Relaxed structures from a DFT study of the reaction Na-O + HF → Na-F + H-O of one molecule with one Na-O bond in amorphous Na2Si2O5

They can include metastable forms, forms that only their symmetry keeps from distorting, and reference structures, such as a clean host or a free molecule. Many lattices were held, and may come from another functional. Learned potentials proposed many of the starting structures, and made any amorphous part.

A cell of the film with the gas or its products, at a minimum along the reaction's path (1 F, 1 H, 24 Na, 60 O and 24 Si atoms), relaxed in r2SCAN+rVV10:
110
Lattice="11.727 -0.1606 0.0429 -0.1636 11.0935 -0.3904 0.0427 -0.3998 11.1736" pbc="T T T"
Si 5.792 8.438 -0.174
O 5.554 1.383 0.006
O 4.274 8.172 0.273
Na -0.042 10.614 0.27
O 6.473 5.357 0.53
Na 0.687 7.05 0.673
Na 9.433 7.785 0.914
F 8.117 10.86 0.994
O 6.782 8.293 1.122
O 1.04 1.61 1.361
Na 10.896 2.743 1.373
Na 7.844 3.731 1.529
Na 2.078 4.577 1.471
Si 5.221 1.557 1.647
Si 3.572 8.022 1.734
O 3.609 1.288 1.77
O 11.369 8.678 1.798
H 6.925 0.059 1.946
O 11.643 4.933 1.858
O 2.644 6.761 1.886
O 5.683 3.016 2.028
O 2.846 9.474 1.986
Na 4.969 5.296 2.115
O 6.015 0.32 2.34
Si 2.15 1.608 2.491
O 9.359 6.104 2.685
Si 6.427 8.185 2.74
O 4.804 7.955 2.829
Si 10.878 5.524 3.092
O 9.355 2.193 3.166
O 2.279 3.029 3.281
O 6.868 6.661 3.28
Na 9.132 -0.205 3.354
Si 11.451 8.476 3.373
Si 2.34 10.061 3.396
O 1.854 0.432 3.608
O 7.036 9.345 3.608
O 11.563 6.842 3.803
Si 8.234 6.003 3.895
O 7.982 4.351 3.987
O 1.212 9.079 4.022
O 4.072 4.809 4.071
Si 9.289 3.315 4.256
Na 6.016 3.406 4.308
O 10.546 4.398 4.289
O 10.373 9.262 4.251
Na 5.749 0.099 4.501
Si 3.329 3.465 4.518
Na 2.18 6.676 4.482
O 3.536 10.166 4.485
O 4.26 2.217 4.919
Na 5.185 6.437 5.029
Na 8.451 8.888 5.216
O 8.642 6.619 5.285
Na 0.123 10.576 5.513
O 9.119 2.782 5.815
O 2.365 3.855 5.797
O 3.954 7.96 5.982
Si 3.891 9.522 5.957
Na 10.765 7.408 6.091
O 5.28 10.392 6.277
O 0.766 5.982 6.483
O 7.732 0.602 6.609
Na 10.224 4.816 6.71
Si 1.452 4.618 6.872
Na 3.833 1.43 6.954
Si 8.201 2.126 6.997
O 6.821 2.987 7.033
O 5.645 5.42 6.978
O 2.797 10.226 6.986
Si 6.711 10.548 7.075
O 7.512 9.207 7.234
O 0.315 3.459 7.25
Na 7.423 6.896 7.253
O 11.401 9.139 7.437
O 0.166 0.79 7.753
Si 5.948 4.13 7.823
Na 3.991 6.752 7.929
O 9.545 6.663 7.995
Si 0.568 2.255 8.305
O 2.396 4.833 8.252
O 9.053 2.119 8.367
O 4.593 3.319 8.371
Na 0.728 7.385 8.39
Si 11.536 10.375 8.432
O 2.193 2.26 8.628
Na 9.283 8.807 8.56
Si 2.648 9.797 8.595
O 6.49 0.205 8.887
O 2.729 8.268 8.87
Si 3.109 3.599 9.071
O 10.029 4.409 9.086
O 6.837 4.472 9.157
O 1.29 10.526 9.185
Si 9.891 6.015 9.416
O 10.408 10.507 9.546
Si 9.84 2.899 9.621
O 3.983 -0.356 9.695
O 11.415 2.351 9.678
O 6.236 6.941 9.862
Si 5.531 -0.237 10.125
O 11.086 6.709 10.194
O 5.985 9.494 10.318
Si 7.045 5.571 10.366
O 8.584 6.077 10.443
O 3.228 3.628 10.641
Na 8.713 0.381 10.734
Na 2.502 1.24 10.784
Na 5.489 3.204 10.809
O 9.15 2.601 11.002

A cell of the film after the reaction (1 F, 1 H, 24 Na, 60 O and 24 Si atoms), relaxed in r2SCAN+rVV10:
110
Lattice="11.727 -0.1606 0.0429 -0.1636 11.0935 -0.3904 0.0427 -0.3998 11.1736" pbc="T T T"
Si 5.757 8.442 -0.17
O 5.54 1.398 0.037
O 4.248 8.139 0.272
Na 11.353 10.446 0.372
O 6.441 5.414 0.523
Na 0.686 7.001 0.628
F 9.111 10.28 0.829
Na 9.456 8.023 0.861
O 6.741 8.354 1.135
O 0.964 1.591 1.404
Na 10.86 2.735 1.383
Na 7.819 3.789 1.509
Na 2.064 4.56 1.5
Si 5.146 1.631 1.646
H 6.222 10.805 1.621
O 3.549 1.313 1.747
Si 3.549 7.999 1.74
O 11.629 4.9 1.837
O 11.496 8.588 1.786
O 2.624 6.739 1.893
O 5.609 3.083 2.026
O 2.874 9.468 2.006
Na 4.918 5.32 2.119
O 6.007 0.483 2.453
Si 2.093 1.59 2.51
O 9.363 6.1 2.673
O 4.788 7.908 2.831
Si 6.403 8.182 2.751
Na 8.936 10.848 2.891
O 9.266 2.174 3.13
Si 10.874 5.499 3.073
O 2.242 3.004 3.312
O 6.878 6.68 3.285
Si 11.487 8.418 3.355
Si 2.344 10.039 3.413
O 1.848 0.407 3.628
O 6.983 9.39 3.579
O 11.577 6.789 3.816
Si 8.247 6.011 3.885
O 7.962 4.363 3.971
O 1.23 9.045 4.046
O 4.019 4.807 4.092
Si 9.246 3.296 4.227
O 10.372 9.207 4.189
Na 5.997 3.456 4.325
O 10.525 4.352 4.255
Si 3.312 3.44 4.528
Na 2.174 6.687 4.499
O 3.548 10.166 4.493
Na 5.729 0.208 4.609
O 4.278 2.203 4.888
Na 5.171 6.429 5.03
Na 8.444 8.899 5.191
O 8.646 6.624 5.277
Na 0.067 10.587 5.439
O 9.077 2.759 5.785
O 2.385 3.757 5.857
O 3.944 7.949 5.977
Si 3.895 9.511 5.963
Na 10.773 7.377 6.061
O 5.287 10.363 6.299
O 0.816 5.963 6.451
O 7.712 0.585 6.623
Na 10.224 4.769 6.713
Na 3.736 1.449 6.927
Si 1.468 4.597 6.881
Si 8.182 2.113 6.992
O 5.625 5.399 6.967
O 2.81 10.229 6.987
O 6.803 2.975 7.05
Si 6.712 10.524 7.099
Na 7.435 6.864 7.238
O 7.518 9.184 7.244
O 0.297 3.478 7.274
O 11.415 9.127 7.366
O 0.187 0.795 7.684
Si 5.937 4.126 7.835
Na 3.96 6.729 7.909
O 9.547 6.597 7.98
O 9.053 2.129 8.342
Si 0.552 2.245 8.295
O 2.398 4.827 8.268
O 4.59 3.315 8.409
Na 0.734 7.39 8.368
Si 11.533 10.371 8.356
Na 9.315 8.761 8.543
O 2.175 2.258 8.633
Si 2.639 9.799 8.589
O 6.481 0.177 8.913
O 2.746 8.271 8.862
Si 3.095 3.587 9.094
O 1.269 10.521 9.137
O 10.015 4.378 9.173
O 6.834 4.505 9.156
Si 9.891 5.997 9.426
O 10.377 10.534 9.421
Si 9.818 2.847 9.638
O 3.958 -0.345 9.719
O 11.398 2.306 9.674
O 6.239 6.988 9.849
Si 5.501 -0.216 10.143
O 11.094 6.722 10.157
Si 7.045 5.612 10.361
O 5.954 9.549 10.429
O 8.581 6.118 10.452
O 3.199 3.611 10.664
Na 2.365 1.207 10.787
Na 5.466 3.247 10.812
Na 8.778 0.242 10.888
O 9.114 2.509 11.007

A cell of the film after the reaction (1 F, 1 H, 24 Na, 60 O and 24 Si atoms), relaxed in r2SCAN+rVV10:
110
Lattice="12.013 0.8759 -0.0353 0.8504 10.7735 -0.0115 -0.0292 -0.0181 11.2346" pbc="T T T"
O 9.011 8.144 0.086
Na 8.233 1.297 0.249
O 0.98 2.981 0.228
O 3.254 8.387 0.315
O 11.413 6.914 0.517
Na 3.022 1.595 0.569
Na 4.481 6.269 0.606
O 7.601 10.334 0.569
Na 7.716 5.795 0.724
O 5.089 10.205 0.824
O 7.36 3.342 0.928
Na 1.382 7.16 1.215
Si 8.36 9.066 1.221
Si 4.064 9.192 1.49
Si 0.925 3.089 1.804
O 4.935 3.948 1.922
O 9.6 5.526 1.878
O 2.849 5.593 1.92
Si 10.995 6.238 2.005
O 7.446 8.004 2.057
O 9.491 9.802 2.109
Si 6.424 3.21 2.232
O 12.046 2.684 2.332
O 4.866 8.06 2.344
O 6.014 1.581 2.449
O 12.234 5.275 2.422
O 2.985 10.012 2.379
O 2.453 2.988 2.452
Si 3.491 4.345 2.685
O 10.012 1.061 2.918
O 11.064 7.536 2.989
O 0.973 8.452 3.109
Si 6.271 8.28 3.2
O 6.411 9.883 3.436
Si 9.882 10.642 3.424
Si 11.302 1.879 3.491
O 7.072 3.757 3.584
Si 6.096 0.603 3.718
Si 2.128 9.513 3.689
Na 8.525 5.425 3.846
Si 11.833 8.531 4.003
O 8.551 11.248 4.147
O 0.375 0.021 4.238
O 3.692 4.486 4.277
O 10.691 9.678 4.445
O 6.388 7.353 4.469
O 10.631 2.856 4.617
Na 2.639 6.513 4.593
Na 2.77 2.274 4.657
Na 5.812 5.092 4.836
O 3.054 8.908 4.801
O 5.154 1.151 4.896
O 10.53 5.425 4.977
Na 8.229 2.57 5.256
O 12.529 7.927 5.259
Si 11.244 4.085 5.493
O 0.863 3.025 5.641
H 10.312 6.168 5.67
Na 4.757 8.207 6.239
Si 5.045 1.644 6.455
O 6.265 2.721 6.545
O 7.591 4.965 6.52
Na 7.616 7.317 6.516
Na 1.657 8.676 6.477
O 3.613 2.215 6.748
F 9.954 7.037 6.706
Na 3.334 4.435 6.825
O 2.963 6.777 6.934
Na 10.038 9.561 6.854
O 8.975 1.43 7.13
O 11.059 3.927 7.12
Na 12.231 6.766 7.066
Si 0.771 2.836 7.384
O 6.205 11.149 7.412
Na 11.105 1.237 7.48
Si 6.814 3.951 7.46
O 8.037 9.209 7.737
O 12.06 9.829 7.881
O 0.964 1.398 7.99
O 1.398 4.128 8.033
Na 9.401 5.185 7.98
O 5.796 7.141 7.976
O 5.473 4.515 8.233
Si 7.283 10.415 8.408
Si 2.807 7.02 8.482
Na 3.103 0.939 8.64
Si 8.573 1.832 8.618
O 7.769 3.329 8.641
O 3.048 8.608 8.905
Si 5.375 6.006 8.994
O 1.246 6.79 9.021
O 7.396 0.765 9.154
Si 12.223 8.972 9.188
O 3.733 6.047 9.415
Na 7.47 7.757 9.456
O 10.838 8.268 9.605
O 6.31 9.852 9.65
O 9.691 1.978 9.774
O 9.495 5.948 10.029
Na 12.076 2.123 10.156
Na 1.466 4.685 10.165
Si 2.531 9.289 10.319
Na 5.993 3.416 10.373
O 6.153 5.946 10.39
O 0.924 8.891 10.483
O 2.831 10.813 10.451
O 4.976 1.484 10.708
Si 10.191 7.215 10.652
Si 6.176 10.761 11.012
Na 9.457 3.928 11.171

A cell of the film after the reaction (1 F, 1 H, 24 Na, 60 O and 24 Si atoms), relaxed in r2SCAN+rVV10:
110
Lattice="11.727 -0.1606 0.0429 -0.1636 11.0935 -0.3904 0.0427 -0.3998 11.1736" pbc="T T T"
F 0.755 8.687 -0.094
Si 6.074 8.657 -0.084
O 5.392 1.48 -0.019
O 4.511 8.415 0.22
Na 0.076 10.751 0.225
O 6.569 5.566 0.639
Na 10.567 6.705 0.764
H 0.238 8.647 1.083
Na 10.857 2.747 1.179
O 1.041 1.704 1.34
O 6.959 8.561 1.276
Na 7.799 3.751 1.513
Na 2.011 4.665 1.518
O 2.829 6.804 1.554
Si 3.698 8.112 1.618
Si 5.208 1.674 1.685
O 3.581 1.363 1.824
O 5.54 3.215 1.907
O 11.552 4.823 1.873
O 11.289 8.581 1.952
O 2.923 9.512 1.977
Na 4.864 5.419 2.054
O 6.119 0.637 2.443
Si 2.116 1.653 2.509
O 9.431 6.077 2.815
O 4.867 7.968 2.777
Si 6.478 8.287 2.838
Na 8.17 0.117 3.031
O 9.151 2.243 3.055
Si 10.907 5.388 3.182
O 2.203 3.038 3.366
O 6.958 6.788 3.388
Si 2.342 10.066 3.365
O 1.778 0.398 3.546
Si 11.519 8.297 3.522
O -0.016 6.825 3.805
O 6.942 9.457 3.781
O 4.001 4.876 4.044
Si 8.275 6.038 3.987
O 1.292 8.993 3.984
Na 5.951 3.413 4.132
O 7.941 4.395 4.062
Si 9.188 3.273 4.239
O 10.53 4.251 4.336
Na 5.589 0.208 4.517
O 10.475 9.006 4.459
O 3.454 10.24 4.53
Si 3.279 3.537 4.553
Na 2.242 6.668 4.602
O 4.226 2.317 4.996
Na 5.228 6.435 5.021
Na 8.475 8.953 5.264
O 8.698 6.589 5.404
Na 0.096 10.594 5.545
O 9.034 2.671 5.771
O 2.336 3.99 5.825
O 3.846 7.927 5.873
Si 3.81 9.49 5.953
Na 10.745 7.45 6.19
O 5.209 10.291 6.302
O 7.517 0.611 6.514
O 0.706 6.051 6.531
Na 10.164 4.847 6.577
Si 1.409 4.703 6.922
Na 3.839 1.472 7.019
Si 8.124 2.058 6.975
O 5.667 5.476 7.013
O 2.768 10.146 7.059
Si 6.623 10.546 7.066
O 6.867 3.053 7.197
O 0.322 3.509 7.305
O 7.52 9.277 7.312
Na 7.486 6.911 7.354
O 11.347 9.208 7.499
O 0.224 0.845 7.836
Na 3.887 6.719 7.752
Si 5.966 4.218 7.911
O 9.673 6.693 8.102
O 9.016 1.779 8.307
O 2.398 4.926 8.268
Si 0.559 2.329 8.384
O 4.591 3.4 8.434
Na 0.503 7.466 8.429
Si 11.546 10.429 8.497
O 9.601 4.183 8.725
Na 9.278 8.797 8.651
Si 2.621 9.674 8.656
O 6.373 0.267 8.848
O 2.175 2.363 8.772
O 2.623 8.123 8.855
Si 3.11 3.717 9.122
O 1.315 10.513 9.225
O 6.775 4.654 9.266
Si 9.988 5.691 9.304
O 3.863 10.477 9.41
Si 9.677 2.759 9.494
O 10.41 10.571 9.613
O 11.298 2.424 9.684
O 11.438 5.76 9.928
O 6.668 7.19 9.989
Si 5.529 -0.19 10.171
Na 8.496 0.333 10.306
O 6.306 9.736 10.42
Si 7.227 5.69 10.474
O 8.849 5.878 10.515
Na 1.937 6.476 10.555
O 3.22 3.915 10.676
Na 2.633 1.212 10.838
O 8.971 2.504 10.882
Na 5.481 3.398 10.879

A cell of the film after the reaction (1 F, 1 H, 24 Na, 60 O and 24 Si atoms), relaxed in r2SCAN+rVV10:
110
Lattice="12.013 0.8759 -0.0353 0.8504 10.7735 -0.0115 -0.0292 -0.0181 11.2346" pbc="T T T"
O 1.107 3.024 0.131
O 11.32 6.916 0.284
O 3.165 8.399 0.417
O 7.687 10.606 0.393
Na 8.549 1.387 0.467
Na 2.971 1.537 0.628
Na 4.382 6.262 0.69
O 5.189 10.108 0.747
Si 8.398 9.262 0.948
O 7.264 3.235 0.955
Na 7.457 5.689 1.188
Na 1.333 7.106 1.262
O 7.313 8.21 1.518
Si 4.095 9.227 1.489
Si 0.86 3.162 1.683
Si 10.96 6.395 1.849
O 9.501 5.848 1.928
O 4.841 3.805 1.988
O 11.817 2.835 2.099
O 2.871 5.616 2.102
O 9.425 9.855 2.054
O 12.171 5.381 2.209
Si 6.354 3.102 2.279
O 4.859 8.078 2.377
O 3.136 10.212 2.358
O 5.962 1.463 2.495
O 2.308 2.997 2.491
O 11.336 7.725 2.732
O 9.926 1.148 2.846
Si 3.424 4.274 2.779
Si 6.44 8.177 2.917
O 1.082 8.699 3.012
Si 11.173 2.085 3.359
Si 9.885 10.664 3.369
O 6.534 9.699 3.533
O 7.044 3.688 3.591
Si 2.145 9.817 3.621
Si 6.123 0.477 3.744
O 6.933 7.004 3.822
Si 11.995 8.668 3.864
Na 8.654 5.461 3.991
O 0.356 0.328 4.053
O 8.574 11.21 4.179
Na 2.979 6.751 4.314
O 10.776 9.724 4.341
O 3.656 4.368 4.364
O 10.507 3.056 4.488
Na 2.58 2.158 4.66
Na 5.792 5.188 4.701
O 3.01 9.335 4.834
O 5.135 0.955 4.922
O 0.735 7.182 5.122
Na 8.178 2.592 5.255
O 10.503 5.6 5.398
Si 11.136 4.17 5.545
F 4.905 7.205 5.527
O 0.763 3.018 5.633
Na 5.038 9.441 5.659
Na 6.95 7.229 6.446
Si 4.988 1.538 6.455
H 3.995 6.97 6.482
Na 1.746 8.718 6.47
O 6.193 2.616 6.596
O 7.408 4.949 6.588
Na 12.402 6.613 6.647
O 3.546 2.083 6.711
Na 3.295 4.31 6.704
Na 9.961 9.872 6.789
O 3.095 6.75 6.978
O 8.943 1.429 7.067
O 11.002 3.712 7.151
O 6.103 10.966 7.345
Si 0.717 2.755 7.355
Na 11.072 1.302 7.52
Si 6.688 3.879 7.51
O 7.956 9.045 7.56
Na 9.417 5.313 7.652
O 12.068 9.899 7.774
O 0.99 1.339 7.99
O 1.351 4.074 7.957
O 5.349 4.396 8.324
O 5.603 7.063 8.273
Si 7.24 10.245 8.303
Si 8.499 1.755 8.564
Si 2.911 7.024 8.558
O 7.673 3.243 8.666
Na 3.059 0.996 8.759
O 1.291 6.797 8.754
O 7.35 0.625 8.968
O 3.106 8.586 9.008
Si 12.235 8.924 8.994
Si 5.279 5.83 9.19
O 10.871 8.104 9.233
Na 7.39 7.601 9.515
O 3.612 5.936 9.556
O 6.355 9.72 9.611
O 9.606 1.902 9.729
O 9.268 6.098 9.815
Na 1.416 4.712 10.027
Na 12.026 2.203 10.163
Si 10.127 7.28 10.416
O 0.866 8.731 10.4
Si 2.445 9.249 10.377
O 4.771 1.388 10.493
Na 5.834 3.282 10.464
O 2.683 10.779 10.533
Na 8.862 4.044 10.614
O 6.056 5.671 10.575
Si 6.18 10.749 10.881
O 9.145 8.451 11.037

A cell of the film with the gas or its products, at a minimum along the reaction's path (1 F, 1 H, 24 Na, 60 O and 24 Si atoms), relaxed in r2SCAN+rVV10:
110
Lattice="12.013 0.8759 -0.0353 0.8504 10.7735 -0.0115 -0.0292 -0.0181 11.2346" pbc="T T T"
Na 9.546 3.799 0.124
O 8.929 8.021 0.11
Na 8.088 1.291 0.207
O 0.884 2.921 0.194
O 3.333 8.424 0.208
Na 3.039 1.705 0.462
Na 4.419 6.288 0.532
O 11.417 6.952 0.465
O 7.559 10.248 0.52
O 7.368 3.384 0.912
Na 7.566 5.784 0.875
O 5.066 10.297 0.872
Na 1.426 7.19 1.137
Si 8.316 9.02 1.229
Si 4.056 9.216 1.45
O 9.607 5.497 1.732
Si 0.901 3.08 1.769
O 4.94 3.971 1.894
O 2.855 5.632 1.91
Si 10.98 6.236 1.948
O 7.434 7.966 2.103
O 9.466 9.792 2.055
Si 6.429 3.238 2.212
O 12.247 5.311 2.332
O 4.862 8.085 2.298
O 2.907 9.961 2.309
O 6.051 1.603 2.409
O 12.045 2.711 2.39
O 2.449 3.013 2.37
Si 3.487 4.363 2.648
O 10.019 1.037 2.845
O 10.972 7.518 2.945
O 0.909 8.4 3.034
Si 6.231 8.302 3.208
O 6.419 9.906 3.386
Si 9.873 10.64 3.367
Si 11.289 1.839 3.496
O 7.085 3.807 3.553
Si 2.077 9.439 3.625
Si 6.106 0.621 3.676
Na 8.666 5.409 3.875
Si 11.771 8.502 3.954
O 8.558 11.263 4.103
O 3.678 4.476 4.241
O 1.199 10.717 4.197
O 10.649 9.667 4.4
Na 2.574 6.473 4.55
O 6.302 7.413 4.503
Na 2.731 2.274 4.582
O 10.612 2.724 4.674
O 3.019 8.822 4.717
O 5.158 1.169 4.845
Na 5.805 5.134 4.794
O 10.549 5.39 5.011
Na 8.226 2.583 5.247
O 12.486 7.94 5.214
Si 11.219 4.062 5.452
O 0.856 2.966 5.602
Na 4.687 8.159 6.206
Si 5.02 1.675 6.394
Na 1.621 8.643 6.413
O 6.241 2.741 6.508
O 7.493 5.013 6.51
Na 7.595 7.334 6.544
O 3.587 2.245 6.663
Na 3.244 4.433 6.762
Na 12.009 6.601 6.833
O 2.876 6.726 6.913
Na 9.97 9.713 6.911
O 8.939 1.425 7.144
O 11.069 3.773 7.092
Na 11.109 1.3 7.158
Si 0.768 2.766 7.329
O 5.306 0.419 7.388
Si 6.745 3.973 7.44
F 9.886 7.161 7.373
Na 9.377 4.952 7.747
O 7.965 9.247 7.752
O 12.047 9.942 7.815
O 0.999 1.322 7.921
O 1.336 4.085 7.996
O 5.732 7.14 7.96
O 5.407 4.506 8.237
Si 7.21 10.465 8.398
Na 3.13 0.948 8.505
Si 2.725 7.011 8.453
Si 8.538 1.851 8.624
O 7.741 3.361 8.599
H 9.857 6.799 8.598
O 3.064 8.605 8.8
Si 5.308 6.009 8.976
O 1.151 6.89 9.033
O 7.336 0.801 9.143
Si 12.25 9.178 9.167
O 3.666 6.061 9.407
Na 7.332 7.825 9.457
O 9.813 6.333 9.587
O 6.204 9.919 9.627
O 9.611 2.013 9.814
O 10.849 8.742 9.853
Na 0.067 1.12 10.083
Na 1.212 4.67 10.096
Si 2.662 9.36 10.207
O 3.034 10.866 10.333
Na 6.008 3.47 10.36
O 6.125 5.959 10.362
O 1.037 9.118 10.39
Si 10.271 7.472 10.639
O 5.063 1.543 10.765
Si 6.14 10.791 11.019

A cell of the film after the reaction (1 F, 1 H, 24 Na, 60 O and 24 Si atoms), relaxed in r2SCAN+rVV10:
110
Lattice="12.013 0.8759 -0.0353 0.8504 10.7735 -0.0115 -0.0292 -0.0181 11.2346" pbc="T T T"
O 8.912 8.042 0.097
Na 8.181 1.298 0.231
O 0.916 2.934 0.191
O 3.33 8.41 0.214
Na 3.024 1.671 0.494
Na 4.406 6.282 0.536
O 11.402 6.969 0.481
O 7.57 10.295 0.538
O 7.349 3.376 0.896
Na 7.514 5.792 0.935
O 5.075 10.276 0.866
Na 1.404 7.211 1.128
Si 8.313 9.042 1.222
Si 4.056 9.206 1.449
O 9.581 5.519 1.723
Si 0.9 3.08 1.766
O 4.931 4.001 1.886
O 2.828 5.64 1.909
Si 10.964 6.237 1.952
O 9.483 9.791 2.043
O 7.429 7.997 2.102
Si 6.412 3.245 2.2
O 12.216 5.293 2.338
O 4.858 8.077 2.305
O 2.91 9.957 2.308
O 6.003 1.621 2.412
O 12.06 2.692 2.368
O 2.446 3.024 2.381
Si 3.475 4.379 2.647
O 10.018 1.039 2.839
O 10.967 7.503 2.972
O 0.901 8.4 3.041
Si 6.225 8.313 3.212
O 6.39 9.919 3.39
Si 9.87 10.644 3.359
Si 11.294 1.841 3.48
O 7.08 3.814 3.536
Si 2.075 9.439 3.625
Si 6.087 0.631 3.672
Na 8.683 5.388 3.891
Si 11.763 8.507 3.965
O 8.545 11.272 4.072
O 3.679 4.494 4.238
O 1.196 10.717 4.193
O 10.636 9.673 4.4
O 6.308 7.425 4.507
Na 2.757 2.288 4.588
O 10.615 2.741 4.645
Na 2.559 6.482 4.552
O 3.021 8.822 4.714
Na 5.808 5.142 4.787
O 5.159 1.177 4.857
O 10.534 5.383 5.089
Na 8.219 2.567 5.221
O 12.477 7.963 5.234
Si 11.232 4.046 5.464
O 0.87 2.958 5.593
Na 4.689 8.152 6.205
Si 5.025 1.674 6.408
Na 1.633 8.666 6.42
O 6.25 2.738 6.521
O 7.48 5.019 6.492
Na 7.589 7.337 6.547
O 3.595 2.251 6.678
Na 3.27 4.44 6.767
Na 12.031 6.601 6.843
O 2.885 6.731 6.907
Na 9.994 9.678 6.904
O 8.935 1.418 7.128
O 11.097 3.72 7.099
Na 11.109 1.3 7.212
Si 0.801 2.742 7.323
O 5.312 0.416 7.399
Si 6.754 3.979 7.439
F 9.894 7.147 7.417
Na 9.407 4.966 7.628
O 7.98 9.251 7.753
O 12.056 9.938 7.827
O 1.041 1.301 7.918
O 1.355 4.07 7.985
O 5.733 7.136 7.967
O 5.418 4.503 8.246
Si 2.727 7.006 8.447
Si 7.227 10.468 8.403
Na 3.162 0.951 8.55
Si 8.547 1.855 8.608
O 7.768 3.378 8.588
H 9.84 6.749 8.64
O 3.056 8.598 8.809
Si 5.311 6.005 8.985
O 1.151 6.868 9.017
O 7.34 0.82 9.146
Si 12.247 9.15 9.166
O 3.663 6.05 9.401
Na 7.331 7.823 9.458
O 9.782 6.289 9.627
O 6.231 9.914 9.635
O 9.634 2.019 9.786
O 10.837 8.7 9.824
Na 0.076 1.15 10.088
Na 1.313 4.651 10.091
Si 2.645 9.344 10.219
Na 5.996 3.44 10.348
O 6.12 5.959 10.375
O 1.025 9.07 10.409
O 3.005 10.851 10.353
Si 10.253 7.458 10.647
O 5.014 1.536 10.743
Si 6.143 10.797 11.019
Na 9.418 3.927 11.151

A cell of the film after the reaction (1 F, 1 H, 24 Na, 60 O and 24 Si atoms), relaxed in r2SCAN+rVV10:
110
Lattice="10.5863 -0.2178 0.1913 -0.2059 11.5864 0.1078 0.2022 0.1109 12.012" pbc="T T T"
O 6.133 1.285 0.358
Na 1.021 5.93 0.438
O 4.619 3.285 0.683
O 1.74 0.856 0.937
O 9.858 2.478 1.021
O 7.323 3.517 1.041
Si 8.953 3.751 1.058
Na 9.841 0.264 1.18
Si 4.022 4.748 1.254
O 3.855 7.925 1.351
O 9.259 9.647 1.36
Na 3.981 1.051 1.579
O 2.486 4.673 1.708
Na 1.31 2.77 1.844
O 8.613 7.231 2.214
O 5.087 5.262 2.306
O 9.16 4.592 2.493
O 1.543 7.891 2.639
Si 8.782 8.853 2.613
Si 3.18 8.153 2.814
Na 5.959 7.168 2.916
Na 6.071 3.413 2.991
O 3.267 9.762 3.146
Si 8.915 6.003 3.218
O 7.356 9.22 3.33
O 4.022 2.533 3.449
O 9.911 8.843 3.842
Na 3.466 5.018 3.925
O 3.861 7.292 3.945
Si 0.491 7.946 3.876
O 10.305 6.274 4.051
O 7.663 5.973 4.256
O 8.055 -0.077 4.407
O 5.402 10.544 4.429
O 3.292 0.227 4.611
Si 3.811 10.366 4.552
Si 6.96 10.123 4.672
Si 3.873 1.744 4.798
Na 10.506 3.902 4.754
O 10.005 1.789 4.913
O 6.813 3.681 5.069
O 1.114 8.19 5.322
Si 8.895 0.836 5.476
O 5.289 1.574 5.612
Si 7.581 5.056 5.624
O 3.402 9.452 5.815
O 2.826 2.406 5.865
Na 1.236 0.603 6.05
O 7.202 9.372 6.043
Na 4.275 7.292 6.141
Si 6.455 2.513 6.152
O 1.377 4.553 6.229
O 8.963 4.733 6.272
O 4.058 4.703 6.359
Na 9.619 9.223 6.357
O 7.748 1.611 6.453
O 6.425 5.782 6.58
Si 2.007 8.925 6.576
Si 2.681 3.817 6.686
Na 0.202 6.329 6.708
O 9.312 11.4 6.713
O 1.165 10.122 7.16
Si 5.326 4.85 7.431
H 9.386 0.266 7.537
Na 10.14 3.058 7.523
O 6.024 3.337 7.509
O 2.457 7.756 7.552
Na 7.275 7.756 7.678
O 9.499 7.616 7.858
Na 7.14 10.862 7.927
O 1.006 1.536 8.106
O 2.808 3.466 8.301
F 8.942 0.682 8.737
O 3.684 1.02 8.7
O 4.886 5.539 8.765
Si 2.311 1.968 8.855
Na 7.544 2.455 9.098
Na 10.539 10.757 9.093
Na 2.587 6.307 9.165
Si 9.774 7.352 9.395
O 6.914 9.164 9.405
O 0.23 6.205 9.495
Na 2.073 9.27 9.48
O 9.378 3.669 9.584
O 4.409 10.197 9.642
Si 4.557 0.228 9.811
O 6.148 0.679 9.855
O 8.497 6.354 10.003
Na 4.182 3.867 10.265
Si 9.539 5.068 10.276
O 10.224 8.591 10.276
Si 5.694 9.402 10.37
Na 10.123 1.721 10.497
O 2.119 2.176 10.485
Na 6.323 5.949 10.477
O 6.418 3.584 10.63
O 1.266 11.185 10.742
O 5.122 8.008 10.974
O 2.435 7.676 11.246
Si 6.961 0.296 11.317
O 8.522 0.32 11.32
O 3.909 0.5 11.27
Na 8.529 9.604 11.299
Si 2.252 0.744 11.42
O 6.147 10.355 11.662
O 9.643 4.967 11.934
O 4.246 5.808 11.862
Si 3.875 7.426 11.858
Na 0.779 9.341 12.006
Si 6.319 3.029 12.094
